First-principles data

ScIn<sub>2</sub>AlO<sub>6</sub> (space group C2/m); DFT-PBEsol (remark: without LO-TO splitting); highest zone-center phonon frequency: 693 cm-1
CaCd<sub>2</sub>Zn<sub>2</sub>Te<sub>5</sub> (space group R3m), -0.75% [0001] uniaxial strain; DFT-PBEsol (remark: without LO-TO splitting); highest zone-center phonon frequency: 231 cm-1
CoRu<sub>3</sub>Ni<sub>4</sub> (space group P4/mmm); DFT-r2SCAN (remark: doubtful: the cell isn't fully relaxed; without LO-TO splitting); highest zone-center phonon frequency: 269 cm-1
Hf<sub>3</sub>SiO<sub>8</sub> (space group I-42m); DFT-HSE06 (remark: without LO-TO splitting); highest zone-center phonon frequency: 859 cm-1